Simulation summary

chlorinated rutile TiO2(110), with 2.6 terminal Cl and 2.6 bridging Cl per nm², surface Ti atom (bonded to 5 O, and to O of the adsorbate; 2.6 Å below the adsorbate-free surface's top heavy atom) beside intact adsorbed MeOH, coverage 0.87 per nm² | r2SCAN on r2SCAN+rVV10 geometries (remark: less sure, as electrons probably drifted into a level that the hole pulls down) | Bader charge of Ti (with the core hole, counting its charge): 2.12 e